DFT results

Compound	Symmetry	Method	Mean electronic relative permittivity	Long-wavelength refractive index (mean over directions)	Birefringence (extraordinary less ordinary index)	measured
LiF2H	P63/mmc	LDA	1.952	1.397	0.091	LiF2H (R-3m): refractive index = 1.319 (at 589 nm, middle principal value)